Computed values

[PBEsol on HSE06 geometries] diamond cubic silicon (No. 227), S–vacancy pair (S_Si–V_Si), charge -1, spin 1/2, about Cs symmetry, nucleus: Si with 3 Si at 2.36 to 2.43 Å, with the most spin, mean of 2 alike (remark: not a gapped ground state in this method; sensitive to the k-mesh; rough, as it's sensitive to the k-mesh; the isotropic part lacks core polarization): A_iso(²⁹Si) = -201 MHz, anisotropic ²⁹Si hyperfine constant b (A∥ = a + 2b) = -7.24 MHz